DFT results

Within r2SCAN+rVV10, monoclinic Li₂In₂Te₃Se (space group No. 5) is found to have an electron mass (at 15° from [10−1]) of 0.23 m_e, an electron mass (along b) of 0.26 m_e and an electron mass (at 29° from [101]) of 0.31 m_e.
rhombohedral CoMnO₃ (space group No. 148) was studied in r2SCAN+U, where its electron mass (in the ab plane) equals 1.9 m_e and its electron mass (along c) equals 18 m_e.